hydroxylated α-cristobalite SiO2(101) (single silanols, 4.9 OH/nm²), O atom (in C5H5FeO3; bonded to O and C; one of 2 alike) of the adsorbed product of the step O-Fe(C5H5)* + O3 → O-Fe(C5H5O3)* (earlier: FeCp2 binds at O-H and loses Cp as CpH), at a coverage of 0.61/nm²; r2SCAN on r2SCAN+rVV10 geometries (remark: the product may have lower forms; less sure, as electrons probably drifted into a level that the hole pulls down); net Bader charge of the core-ionized oxygen atom, core-hole charge included: -0.29 e; Bader electrons gained by the adsorbate upon core-hole creation (overestimates the charge transfer): 0.12